DFT results

Within r2SCAN on HSE06 geometries, a N–vacancy defect pair ($\mathrm{N_{O}}$–$\mathrm{Va_{Zn}}$) in wurtzite ZnO (P6$_{3}$mc) (charge +1, spin 1, about C1 symmetry, nucleus: Zn with 3 O at 1.92 to 1.94 Å and 1 N at 2.16 Å, 2.16 Å from the atom with the most spin) (remark: the isotropic part lacks core polarization) is found to have an isotropic hyperfine coupling constant of ⁶⁷Zn of 17.7 MHz and a Zn-67 anisotropic HFCC A$_{dip}$ (A∥ = A$_{iso}$ + 2A_dip) of 3.32 MHz.